- amorphous 4:1:1 indium-gallium-zinc oxide, O atom (bonded to 2 In and 1 Ga; 2.79 Å from the defect) at an O vacancy holding one H (charge -1; as H on metal; the missing O was bonded to 1 In and 2 Ga; nearest metals Ga at 1.6 Å, In at 1.7 Å, Ga at 2.1 Å, In at 3.5 Å and In at 3.6 Å): LAK on r²SCAN geometries (remark: such values missed their lab check; a learned potential made the glass; it may ionize in a larger cell; metals trap two of the electrons, and in HSE06 such forms are almost never as stable as charge +1) ¹⁷O C_Q 3.26 MHz
- the gas-phase silylation MnCp2 + SiH4 → Mn(SiH3)Cp + CpH: r²SCAN-D4//ωB97X-D3(BJ) (remark: not checked against measurements; a ground state's spin is unsure) activation enthalpy at 298 K (from separated reactants, sextet path) 106.9 kJ/mol
- slab model of the monoclinic ZrO₂ (111) surface (P21/c, free-standing, 6 cation layers), adsorbate-free, 2 La substituted for Zr and 1 O removed per 49 Å² cell, La one cation layer below the outermost: one-shot HSE06 on r²SCAN+rVV10 orbitals and geometries (remark: not checked against measurements; the k-mesh can miss a band edge) ionization energy of the surface near the dopants 7.21 eV, ionization potential on the side away from the dopants 7.86 eV, depth of the conduction band minimum below the vacuum level of the face near the dopants 2.00 eV, χ (surface far from the dopants) 2.65 eV, theoretical band gap (counting any surface states) 5.21 eV
- the reaction HI* → H* + I* on Si/Ti-terminated Ti5Si3(0001): harmonic transition-state theory on r²SCAN+rVV10//rev-vdW-DF2 (remark: the same calculation in rev-vdW-DF2 missed its lab check on barriers; run without spin, with rev-vdW-DF2's change with spin added; the program warned about an electronic state; the saddle is mainly another motion than the bond's breaking) log10 kf(200 °C) in s⁻¹ 12.0, log10 kf(300 °C) in s⁻¹ 12.1, log10 kf(400 °C) in s⁻¹ 12.2, log10 kb (s⁻¹ per site, unit coverages) at 300 °C -19.1, base-10 logarithm of the reactive sticking coefficient at 300 °C 0.0
- aqueous Ge–Ge hydrolysis of the germanium model cluster GeH₂(GeH₃)–GeH₃, model with 2 extra explicit waters, reacting directly in pure water without forming an adduct: PBE0-D3(BJ)/SMD//B3LYP-D4 (remark: this method missed its lab check; in ωB97M-V/SMD it lies below a neighboring minimum, so is no barrier from that side) G(TS2, 2 H transfers) − G(separated reactants) at 25 °C 158.3 kJ mol⁻¹
- amorphous 5:1:6 indium-gallium-zinc oxide, O atom (neighbours Ga at 2.00 Å (which has 5 O), Zn at 2.01 Å (4 O), In at 2.06 Å (4 O), Zn at 2.06 Å (4 O); 1.72 Å from the defect) at an O vacancy (charge +2; the missing O was bonded to 2 In and 2 Zn; nearest metals Zn at 2.2 Å, In at 2.2 Å, Zn at 2.6 Å, In at 2.6 Å and Ga at 3.3 Å), smeared by 1 eV, energy axis anchored to the peak position measured for ZnO: r²SCAN with a full core hole (remark: not checked against measurements; a learned potential made the glass) O K-edge absorption cross section at the 1st of 2 peaks 1.33 Mb, O K-edge absorption cross section at the 2nd of 2 peaks 0.40 Mb
- the reaction HCl* → Cl* + H* on Ru/Si-terminated CsCl-type RuSi(110) precovered with 3.1 Cl per nm², 0.97 nm² cell: harmonic transition-state theory on rev-vdW-DF2 (remark: this method missed its lab check on clean surfaces' barriers; an adsorbed state may be short-lived) log10 kf(200 °C) in s⁻¹ 12.6, log10 kf(300 °C) in s⁻¹ 12.5, log10 kf(400 °C) in s⁻¹ 12.5
- corundum (alumina), Si_Al–Ca_Al pair, charge -1, spin 1/2, about C1 symmetry, nucleus: Si with 3 O at 1.67 to 1.75 Å, part of the defect and with the most spin: PBEsol on HSE06 geometries (remark: this charge is never the stable one; the isotropic part lacks core polarization) isotropic hyperfine constant a(²⁹Si) -2287 MHz, anisotropic HF interaction constant b for ²⁹Si (defined by A∥ = a + 2b) -38.8 MHz
- gas-phase formation of HfHF₃ and SiF(CH₃)₃ from HfF₄ and SiH(CH₃)₃ via ligand exchange: PBE0-D3(BJ)//ωB97X-D3(BJ) (remark: not checked against measurements) ΔHr(T = 298 K) 62.8 kJ mol⁻¹
- CO₂(ads) on clean Cu(100), undissociated, 0.99 molecules/nm²: r²SCAN+rVV10 Q_Bader(adsorbate), net -0.05 e, adsorbate-induced work function change -0.13 eV
- O-vacancy defect near the interface between SiO₂ and Si(110), 2.6 Å into the amorphous SiO2 from interface 1, total charge 0, reaction: Si-Si + a free H atom → Si• + H-Si, or a bridge of H: HISS (remark: one path at one site in one model; not checked against measurements) activation energy of the forward reaction 1.79 eV, backward barrier 2.99 eV, reaction energy ΔEr (EFS − EIS) -1.20 eV
- amorphous GaZnO_x (Ga/Zn = 1/2), Zn atom (bonded to 4 O at 1.90 to 2.02 Å), undefected host, quenched structure no. 4: DFT-r2SCAN (remark: such values missed their lab check; a learned potential made the glass) ⁶⁷Zn NQCC (C_Q) 28.2 MHz, electric-field-gradient (EFG) asymmetry η 0.38
- clean zincblende ZnS(110), etch step (*Cl)(*SH)2ZnCl → the surface without it + ZnCl2(g) (ZnCl2 leaving; once the site has reacted with 2 HCl), A = 1.22 nm² per surface cell: rev-vdW-DF2//r²SCAN+rVV10 (remark: not checked against measurements) energy change of reaction through to fully separated products 0.95 eV
- zirconium diboride in P6/mmm, O bound to the B vacancy, O coordination: 1 B, incl. E_f(V_B) vs. elemental B, O source: O₂ gas: r²SCAN+rVV10 on rescaled r²SCAN geometries (remark: not checked against measurements) solution energy without ZPE correction 1.34 eV, ZPE-corrected solution energy (ZPE from r2SCAN) 1.39 eV
- clean m-HfO₂(001), surface Hf atom (bonded to 6 O, and to F of the adsorbate; 1.1 Å below the adsorbate-free surface's top heavy atom; Hf-O 1.97 to 2.62 Å, Hf-adsorbate F 2.16 Å) beside reacted hexafluorobutadiene (split into C4F4 (on Hf and O) and 2 × F (on Hf)), adsorption density 0.95 nm⁻²: r²SCAN on r²SCAN+rVV10 geometries (remark: the surface is metastable, as it has a lower form; other products may be lower) ground-state q_Bader(Hf) 2.64 e, Q_Bader of Hf (final state, incl. core-hole charge) 2.79 e
- interstitial hydrogen close to the interface of o-HfO₂(100) with amorphous SiO₂, 6.4 Å into the amorphous SiO2 from interface 1, bonded to 1 O at charge +1, bonded to 1 Si at charge -1, Fermi level at the VBM of orthorhombic HfO2, against H2 molecules: DFT-r2SCAN (remark: one site in one model; not checked against measurements) ΔHf (q = +1) -1.59 eV
- interfacial Cu replacing Ni in the CSL-matched interface of bcc Ta(110) with NiAl(110), solute coverage 1 atom per 0.70 nm², 2:3 coincidence cell, 0° rotation, Ta strained 0.1% and 0.1%: DFT-r2SCAN (remark: this method missed its lab check; an idealized interface, with no sites tried inside the Ta; the conductor would break within itself first) ΔW_sep per solute atom (Rice-Wang), solute on the NiAl fracture surface, negative for embrittlement -0.29 eV, change in work of separation per unit area, solute on the NiAl fracture surface -0.07 J/m^2
- cadmium-doped 4H-SiC (P6_3mc) containing 1.3×10²¹ cm⁻³ of substitutional Cd_Si (2.78% of that sublattice), periodic neutral impurity centers of 3m symmetry, hexagonal site with a first shell of 4 C, pristine r2SCAN lattice vectors, non-SOC calculation: DFT-r2SCAN (remark: not checked against measurements; another form is close in energy, and other methods may prefer it) ΔEC on doping (host-core aligned) 0.138 eV, Bloch spectral weight of the CB edge 94 %, projection of the CBM state onto Cd 1.5 %, energy of the minority-spin conduction band edge relative to the majority-spin edge 0.028 eV
- iridium oxide in P4₂/mnm, B bound to the Ir vacancy: DFT-r2SCAN (remark: not checked against measurements) base-10 logarithm of the number of vacancies per host atom needed to bind half of the boron atoms at 100 °C -65.3, base-10 logarithm of the number of vacancies per host atom needed to bind half of the boron atoms at 400 °C -36.5, base-10 logarithm of the number of vacancies per host atom needed to bind half of the boron atoms at 800 °C -23.2
- slab model of the monoclinic ZrO₂ (111) surface (P21/c, free-standing, 6 cation layers), bare, 1 Al_Zr + 1 H_i per 49 Å² cell, dopants in the surface cation layer: r²SCAN+rVV10 (remark: not checked against measurements; includes a lasting rearrangement of the host; the k-mesh can miss a band edge) ionization energy of the surface near the dopants 6.71 eV, ionization potential on the side away from the dopants 7.11 eV, depth of the conduction band minimum below the vacuum level of the face near the dopants 2.49 eV, χ (surface far from the dopants) 2.90 eV, theoretical band gap (counting any surface states) 4.22 eV
- hexagonal gallium nitride, Mn_Ga–In_Ga pair, charge +2, spin 1, about C1 symmetry, nucleus: N with 1 Mn at 1.82 Å and 3 Ga at 2.04 Å, 1.82 Å from the atom with the most spin, mean of 2 alike: r²SCAN on HSE06 geometries ¹⁴N NQCC 0.99 MHz, local spin population from Voronoi analysis -0.015 electrons
- amorphous InGaO_x (In/Ga = 1/2), Ga atom (neighbours O at 1.81, 1.95 and 1.96 Å; H at 1.51 Å; nearest metal Ga at 2.79 Å; 1.51 Å from the defect) at an O vacancy with one H 3.4 Å away (charge +1; as H on metal; the missing O was bonded to 1 In and 3 Ga; the metals nearest to the vacant site are Ga at 1.8 Å, Ga at 2.0 Å, Ga at 2.2 Å, In at 2.7 Å and Ga at 3.3 Å): LAK ΔSCF on r²SCAN geometries (remark: not checked against measurements; a learned potential made the glass; without the cell's charged background, about 0.2 eV higher per unit of positive charge) ΔBE(Ga 2p) relative to the Ga mean in the defect-free film -0.44 eV
- gaseous PCl2(NiPr2), name: dichloro(diisopropylamino)phosphine: G0W0@ωB97X-D3(BJ)//ωB97X-D3(BJ) EB of occupied level 1 (numbered from the HOMO, degenerate levels grouped) 9.2 eV, EB of occupied level 2 (numbered from the HOMO, degenerate levels grouped) 9.6 eV, EB of occupied level 3 (numbered from the HOMO, degenerate levels grouped) 11.0 eV, EB of occupied level 4 (numbered from the HOMO, degenerate levels grouped) 11.6 eV, EB of occupied level 5 (numbered from the HOMO, degenerate levels grouped) 11.8 eV, EB of occupied level 6 (numbered from the HOMO, degenerate levels grouped) 12.0 eV
- β-silicon nitride in P6₃/m, Oᵢ–P_Si pair, total spin moment of 1 μB in the -2 charge state and 0 μB in the -3 charge state, with a metastable structure in the -3 charge state: HISS (remark: one charge is never the lowest (negative U); this method missed its lab check) (2−/3−) defect level above the top of the valence band 5.38 eV, (2−/3−) defect level below the bottom of the conduction band 1.24 eV
- bond-breaking step CH₃NH₂* → CH₃* + NH₂* on the Al/Cu-terminated (101) slab of θ-CuAl₂: rev-vdW-DF2 (remark: not checked against measurements) reaction energy relative to isolated adsorbed species, without coadsorbate interactions -0.65 eV
- wurtzite aluminum nitride, Zn_Al–Ge_Al pair, charge +1, spin 1/2, about C1 symmetry, nucleus: Al with 4 N at 1.87 to 1.90 Å, 1.9 Å from the atom with the most spin, the lower in isotropic coupling's size of 2 such: r²SCAN on HSE06 geometries (remark: the isotropic part lacks core polarization) isotropic component of the aluminum-27 hyperfine interaction -21.0 MHz, ²⁷Al dipolar hyperfine coupling b (A∥ = a_iso + 2b) 0.63 MHz
- phosphosilicate glass (PSG) with P:Si = 1:8 (Si₃₂P₄O₇₄ model), reaction Si-O + H2S → Si-SH + H-O of one molecule with one Si-O bond, representative scissile bond of 1.61 Å, attacked Si center 4-fold coordinated by O, departing O 2-fold by Si with a bond angle of 158°: r²SCAN on r²SCAN+rVV10 geometries (remark: the same calculation in r2SCAN+rVV10 missed its lab check on reaction energies; the glass is a bond-switching model) energy of reaction from the separated gas molecule and glass, negative when energetically favored 1.29 eV
- interstitial O₂ in a-InGaZnO with In:Ga:Zn = 4:2:3: HSE06 (relaxed in HSE06) (remark: a learned potential made the glass; not checked against measurements, and a related check on crystals missed) standard deviation of the (0/-2) charge transition level across sites adjacent to voids 0.25 eV
- amorphous 1:2:1 indium-gallium-zinc oxide, O atom (bonded to 2 Ga and 1 Zn; 3.17 Å from the defect) at an O vacancy (charge 0; the missing O was bonded to 1 In and 2 Ga; nearest metals Ga at 1.6 Å, Ga at 1.6 Å, In at 2.9 Å, Ga at 3.1 Å and Zn at 3.1 Å): HSE06 on r²SCAN geometries (remark: such values missed their lab check; a learned potential made the glass) ¹⁷O C_Q -4.98 MHz
- amorphous In-Zn oxide (In:Zn = 1:3), H atom (of a hydroxyl; nearest O at 1.015 and 1.53 Å; its O has Zn at 2.04 Å (which has 4 O), Zn at 2.14 Å (5 O), In at 2.21 Å (6 O)) at interstitial H (charge -1; as a hydroxyl; nearest metals Zn at 2.3 Å, Zn at 2.5 Å, Zn at 2.7 Å, In at 2.7 Å and In at 2.7 Å): DFT-r2SCAN (remark: such values missed their lab check, which had only other elements; a learned potential made the glass; it may ionize in a larger cell; metals trap two of the electrons, and in HSE06 such forms are almost never as stable as charge +1) ²H NMR quadrupolar coupling parameter C_Q 0.161 MHz, electric-field-gradient (EFG) asymmetry η 0.04
- surface step N₂H₄* + F* → NH₂NH* + HF* on an Ru(0001) slab carrying 11.8 preadsorbed F atoms per nm², lateral cell area: 1.02 nm²: rev-vdW-DF2 (remark: this method missed its lab check on clean surfaces' barriers; it binds differently on the clean surface) change in apparent activation energy relative to the clean surface, both measured from the gas phase 0.23 eV
- reaction Sc(acac)3* → Sc(acac)2* + acac* on Al/Sc-terminated Al3Sc(111) precovered with 3.4 C2H5 per nm², 2.03 nm² cell, acac: acetylacetonate: harmonic transition-state theory on optB88-vdW//rev-vdW-DF2 (remark: the same calculation in rev-vdW-DF2 missed its lab check on clean surfaces' barriers; DFT didn't follow the whole path; may be too fast, as any rise to the separated fragments isn't counted) log10 γ (reaction probability per gas-phase collision with the surface, no blocking by the layer, 300 °C) -0.6